{"formula": "extra Cd atom in porous OSG (SiCOH) with CH3:Si = 2:3", "case": "charge 0, mean over cells' lowest sites", "xc": "r2SCAN+rVV10 on r2SCAN geometries", "remark": "not checked against measurements; the glass is a bond-switching model", "solution energy relative to bulk Cd [eV]": 1.03, "solution energy relative to a free Cd atom [eV]": -0.30}